{"formula": "zinc-blende GaAs", "sg": "F-43m", "case": "Be on Ga's site next to O on As's site, charge -1, spin 1/2, about Cs symmetry, nucleus: Be with 1 O at 1.62 Å and 3 As at 2.32 to 2.47 Å, part of the defect, 3.75 Å from the atom with the most spin", "xc": "r2SCAN on HSE06 geometries", "remark": "this charge is never the stable one", "isotropic ⁹Be hyperfine coupling a [MHz]": 0.07, "axial ⁹Be hyperfine coupling b (A∥ = a + 2b) [MHz]": -0.24, "quadrupole coupling eQVzz/h of ⁹Be [MHz]": -0.92, "net spin on the atom (in its Voronoi cell) [electrons]": 0.009}
{"formula": "C", "sg": "Fd-3m", "case": "Be on C's site next to N on C's site, charge 0, spin 1/2, about Cs symmetry, nucleus: Be with 1 N at 1.62 Å and 3 C at 1.64 to 1.77 Å, part of the defect, 1.77 Å from the atom with the most spin", "xc": "hybrid DFT (HSE06)", "isotropic ⁹Be hyperfine coupling a [MHz]": 3.41, "axial ⁹Be hyperfine coupling b (A∥ = a + 2b) [MHz]": -3.95, "quadrupole coupling eQVzz/h of ⁹Be [MHz]": -1.49, "field-gradient asymmetry η": 0.87, "net spin on the atom (in its Voronoi cell) [electrons]": 0.117, "net s spin on the atom (in its PAW sphere) [electrons]": -0.001}
{"formula": "4H-SiC", "sg": "P63mc, hexagonal", "case": "(Be_Si + Mg_Si) complex, 4H polytype, charge -1, spin 1/2, on the hexagonal site of Si and the hexagonal site of Si, about C1 symmetry, nucleus: Be with 3 C at 1.78 to 1.82 Å, part of the defect, 3.61 Å from the atom with the most spin", "xc": "DD-PBE0 on HSE06 geometries", "remark": "may be spin-contaminated", "isotropic ⁹Be hyperfine coupling a [MHz]": 0.00, "axial ⁹Be hyperfine coupling b (A∥ = a + 2b) [MHz]": 0.52, "quadrupole coupling eQVzz/h of ⁹Be [MHz]": 1.38, "net spin on the atom (in its Voronoi cell) [electrons]": -0.015}
{"formula": "GaN", "case": "(Mn_Ga + Be_i) complex, charge +1, spin 5/2, about Cs symmetry, nucleus: Be with 3 N at 1.66 to 1.72 Å, 4 Ga at 2.27 to 2.61 Å and 1 Mn at 2.28 Å, part of the defect, 2.28 Å from the atom with the most spin", "xc": "r2SCAN on HSE06 geometries", "isotropic ⁹Be hyperfine coupling a [MHz]": 0.62, "axial ⁹Be hyperfine coupling b (A∥ = a + 2b) [MHz]": -0.80, "quadrupole coupling eQVzz/h of ⁹Be [MHz]": 1.75, "net spin on the atom (in its Voronoi cell) [electrons]": 0.025}